Te solute atom at the [001] symmetric tilt Σ5 (210) grain boundary in face-centred cubic Ag, A = 0.75 nm² per solute
functional: RPBE
remark: the same calculation in r2SCAN missed its lab check
segregation energy at the most stable site, relative to a substitutional site in bulk Ag (negative = favorable segregation): -0.47 eV